Simulation summary

r2SCAN predicts that a Si dangling bond (backed by three O) with added CH3 near the interface of SiO2 on Si(001) (d_int = 3.1 Å (in a-SiO₂, from interface #1)) (remark: one site in one model; the site was built around H, so may be tight; a lower structure may be missing; not checked against measurements) has a passivation reaction energy (negative if exothermic) exchanging atoms with graphite and H2 molecules (Fermi level at mid-gap of Si) of -3.07 eV and a passivation reaction energy (negative if exothermic) from CH4, releasing 1/2 H2 (Fermi level at mid-gap of Si) of -1.83 eV.